Compound & Case & Functional & Remark & Change in ionisation energy from the bare film (from the bulk band edge, mean of both faces) [eV] \\
\hline
substrate-free HfO$_{2}$ film with a thickness of 8 cation layers, cut parallel to the (101) plane of the polar Pca21 crystal & polar axis c, with 1 × (O replaced by 2 Cl) on each face per 36 Å² cell & one-shot HSE06 on r2SCAN+rVV10 orbitals and geometries & not checked against measurements; the bare film is only metastable; it may have no barrier to the lower form; only metastable & 2.06 \\